First-principles data

formula, space group, system, method, remark, result
CaMg3Cu3, P6_3/m, -, r²SCAN+D3(BJ)-ATM, -, E_f -0.03 eV per atom
HgZn3Se2Te2, P3m1, "antimony on the selenium site (SbSe) (next to 4 Zn), 1 out of 8", r²SCAN+rVV10, -, energy of substitution 1.93 eV
InAlBSb3, Cm, "(010) surface, 6.2 Å film", DFT (LDA), doubtful: it includes the strain energy of another functional's geometry, specific surface energy 0.67 J/m^2
Ag2In2STeSe2, C2, -, DFT-HSE06, -, average distance from Te to its 4 nearest neighbors 2.790 Å; average distance from Se to its 4 nearest neighbors 2.655 Å